Calculated properties

At the LAK on r2SCAN geometries level, SnO2 (P42/mnm) with Hf on 6.25% of the Sn sites (1.7×10²¹ cm⁻³) (periodic array of neutral dopants, at the undoped r2SCAN lattice, no spin-orbit coupling) (remark: not checked against measurements) shows a mean energy E$_d$ − E$_v$ of the Hf-derived d level within the conduction band of 5.20 eV, a conduction-band Hf d-level bottom (VBM set to zero) of 4.94 eV, a top of the Hf-derived d level resonant in the conduction band, referenced to E$_v$ of 5.67 eV, a degree of filling of the Hf d-derived band lying in the conduction band of 0.0 % and a Hf contribution to the Hf d-derived level in the conduction band of 41 %. According to transition-state theory on r2SCAN+rVV10, the reaction Si-O + HF → Si-F + H-O of one molecule with one Si-O bond in Si$_{28}$B$_6$P$_4$O$_{75}$ model of BPSG with three B and two P for every 14 Si (one bond chosen as representative, 1.62 Å long, coordination 4 O at the attacked Si and 2 Si at the leaving O, angle at that O 143°) (remark: not checked against measurements; the glass is a bond-switching model; the highest of 2 saddles; no tunnelling or back reaction) has a base-10 logarithm of the ZPE-inclusive rate prefactor in s⁻¹ at 25 °C of 13.0, a log10 of the rate constant in s⁻¹ from the pre-reaction complex at 400 °C of 3.0, a common logarithm of the rate per bond in s⁻¹ at sorption equilibrium with 1 bar of gas at 400 °C of -1.9, a base-10 logarithm of the ZPE-inclusive rate prefactor in s⁻¹ at 400 °C of 12.4, a log10 of the rate constant in s⁻¹ from the pre-reaction complex at 900 °C of 6.8 and a common logarithm of the rate per bond in s⁻¹ at sorption equilibrium with 1 bar of gas at 900 °C of 1.2.